We ran r²SCAN on Zr5Ir6Zn (Immm) and found that its ε2^inter(3 eV) is 19 and its ε2^inter(5 eV) is 14.

We ran r²SCAN on Ca2Pt4AgGa3 (P-4m2) and found that its ε2^inter(3 eV) is 8.7 and its ε2^inter(5 eV) is 5.6.

We ran r²SCAN on Ti2Cu2Zn (Cmmm) and found that its ε2^inter(0.5 eV) is 47, its ε2^inter(0.75 eV) is 44, its ε2^inter(1 eV) is 41, its ε2^inter(1.25 eV) is 32, its ε2^inter(1.5 eV) is 29 and its ε2^inter(2 eV) is 19.

When YSn2Bi (P4/mmm) is calculated with r²SCAN+rVV10, the ε2^inter(0.5 eV) is 76, the ε2^inter(0.75 eV) is 76, the ε2^inter(1 eV) is 56, the ε2^inter(1.25 eV) is 37, the ε2^inter(1.5 eV) is 30 and the ε2^inter(2 eV) is 25.

When Sc3Ag2In (P4/mmm) is calculated with r²SCAN, the ε2^inter(3 eV) is 9.5 and the ε2^inter(5 eV) is 8.1.

We ran r²SCAN on Mg8Ag6Zn (R-3) and found that its ε2^inter(3 eV) is 7.6 and its ε2^inter(5 eV) is 2.5.

When PdCu6 (R-3m) is calculated with r²SCAN, the ε2^inter(0.5 eV) is 28, the ε2^inter(0.75 eV) is 37, the ε2^inter(1 eV) is 13, the ε2^inter(1.25 eV) is 11, the ε2^inter(1.5 eV) is 11 and the ε2^inter(2 eV) is 11.

We ran r²SCAN on Ni2RhIr2 (P-3m1) and found that its ε2^inter(0.5 eV) is 153, its ε2^inter(0.75 eV) is 124, its ε2^inter(1 eV) is 82, its ε2^inter(1.25 eV) is 57, its ε2^inter(1.5 eV) is 43 and its ε2^inter(2 eV) is 29.